Within GGA-PBEsol, the (11-20) surface of wurtzite GaP (space group P63mc) (7.8 Å film) is found to have an ionisation energy of 5.59 eV. Measurements on GaP (F-43m) find an ionisation energy of 5.83 eV (photothreshold).
Within PBE+D3(BJ), a neutral Se vacancy (site 2 of 5) in a sheet of Sn3SSe5 (27-atom cell) (remark: doubtful) is found to have an ionisation energy of 4.86 eV.